First-principles data

optB86b-vdW run on Co2Al2Si [P-3m1], cadmium incorporated on the aluminum sublattice (CdAl), 1/12 substitution finished: density of states within about 0.4 eV of the Fermi level = 0.608 states/eV per atom
optB88-vdW run on ordered Si0.5Ge0.25Sn0.25 [R-3m], cobalt incorporated on the silicon sublattice (CoSi) (next to 3 Ge and 1 Sn), 1/16 substitution finished: density of states within about 0.4 eV of the Fermi level = 0.180 states/eV per atom